Simulation summary

Sr2CaGa2P4 [P1] / DFT (r2SCAN) / orientationally averaged effective hole mass (harmonic average) 0.348 m0 / E_mix (ref. Sr3Ga2P4 and Ca3Ga2P4, both C2/c) 1.23 meV per atom
trigonal Ni3PdPt2(11-20) slab [P3m1, trigonal], film thickness 5.3 Å / DFT (PBEsol) / surface energy per unit area 2.30 J/m2